Calculated properties

| compound | symmetry | theory | result | experiment |
|---|---|---|---|---|
| monoclinic Pb3Sn2HgTe6 | C2/m | HSEsol | DOS within ~0.4 eV of E_F 0.176 states/eV per atom | - |
| tetragonal Hf2Ni | I4/mcm | GGA-PBEsol | DOS within ~0.2 eV of E_F 1.026 states/eV per atom | - |
| tetragonal CaY2SbN | P4/mmm | GGA-PBEsol | DOS within ~0.2 eV of E_F 0.610 states/eV per atom; G_VRH 51.18 GPa; E_Hill 127.7 GPa; elastic constant C11 175.1 GPa; elastic constant C12 58.24 GPa; elastic constant C13 41.10 GPa | - |
| Nb2N | R-3m | HSE | ΔE_f -0.8 eV per atom | Nb2N (phase not stated): formation enthalpy = -61.1 kcal/mol, or -0.883 eV/atom (298 K) |